Task: estimate the rev-vdW-DF2 result for rhombohedral NbTe2 in R-3c, No. 167.
Answer: enthalpy of formation -0.4 eV per atom

Q: What does DFT (r2SCAN) give for hexagonal CsC8 in P6_3/mmc, No. 194?
A: The V/N is 14 Å³ per atom.

Q: What does hybrid DFT (HSE06) give for Ba2B4Se13 in P21/c?
A: The magnetic moment is 0.0 μB per atom.

Task: estimate the DFT (r2SCAN) result for tetragonal Ti4Th3La5N14 in P4mm, No. 99.
Answer: V/N 15 Å³ per atom

Q: What does the study of adsorption in BEEF-vdW (on RPBE's structures) give for a (100)-oriented triclinic Bi2Rh surface?
A: The BEEF-vdW ensemble spread in ΔE_ads(OH) is 0.25 eV, the BEEF-vdW ensemble spread in ΔE_ads(OOH) is 0.33 eV and the BEEF-vdW ensemble uncertainty in the adsorption energy difference between OH and OOH is 0.16 eV.

Task: estimate the r2SCAN+rVV10 result for tetragonal SnZnLi2S4 in I-4, No. 82.
Answer: V/N 21 Å³ per atom

Task: estimate the r2SCAN+rVV10 result for orthorhombic Ag2BaSiSe4 in I222, No. 23.
Answer: B_0 43 GPa

Q: What does DFT (r2SCAN) give for trigonal Al5O3N3 in P31m, No. 157?
A: The V/N is 11 Å³ per atom.

Task: estimate the DFT (r2SCAN) result for PbAl2O4 in P1.
Answer: calculated electronic band gap 4.3 eV

Q: What does DFT (r2SCAN) give for Hg3S2F2 in I213?
A: The mass density is 8.53 g/cm^3, the formation energy ΔE_cp relative to the most competing phases is -53 meV atom⁻¹ and the energy of cohesion is 2.17 eV per atom.
As measured, Hg3S2F2 (I213) has a density of 8.68 g/cm³ (cubic, calculated from lattice parameter, X-ray density).

Q: What does DFT (r2SCAN) give for orthorhombic CuLuBaS3 in Cmcm, No. 63?
A: The mass density is 5.83 g/cm^3, the formation energy ΔE_cp relative to the most competing phases is -60 meV atom⁻¹ and the energy of cohesion is 5.14 eV per atom.

Task: estimate the DFT (r2SCAN) result for rhombohedral ZrBa4S6 in R-3c, No. 167.
Answer: calculated electronic band gap 2.2 eV

Task: estimate the r2SCAN+rVV10 result for monoclinic TiBiSrO3F3 in Pc, No. 7.
Answer: B_0 73 GPa

Task: estimate the r2SCAN+rVV10 result for In in Cmcm.
Answer: mass density 7.33 g/cm^3, energy of cohesion 2.65 eV per atom and DOS at the Fermi level 0.407 per eV per atom
Experimentally, In (A6, I4/mmm) has a density of 7.31 g/cm³ (298 K). Experimentally, In (I4/mmm) has a cohesive energy of 58 kcal/mol, or 2.52 eV per atom (298 K).

Q: What does DFT (PBEsol) give for rhombohedral Mo3Ti8Ge4C9 in R-3m, No. 166?
A: The enthalpy of formation is -0.6 eV per atom.

Task: estimate the the study of doping limits (r2SCAN+rVV10, against HSE06's band edges) result for triclinic W8Bi15LaO48 in P1, No. 1.
Answer: p-type doping limit above the VBM 1.41 eV and n-type doping limit below the conduction band minimum 0.17 eV